Simulation summary

Formula  Space group  System  Method  Remark  Result
GaSH  P1  arsenic on the sulfur site (site 1 of 2), site fraction 1/8  r2SCAN+rVV10  doubtful: the cell isn't fully relaxed  net spin moment of the cell 1 μB; largest spin moment on one atom 0.249 μB
intermetallic Sc₅PtIn₄  P4/mmm  (1 1 0) surface plane, film 9.2 angstroms in thickness  SG4  -  work function 3.64 eV
PtBiSe (platinum bismuth selenide)  P2₁3  antimony on the bismuth site, site fraction 1/8  rev-vdW-DF2  doubtful: it includes the strain energy of another functional's geometry  substitution energy -0.15 eV
ZrTiCo2Ge2  Cm  -  HSE06  -  density of states within about 0.4 eV of the Fermi level 0.407 states/eV per atom; energy of mixing from TiCoGe and ZrCoGe in the P63mc structure -18.53 meV/atom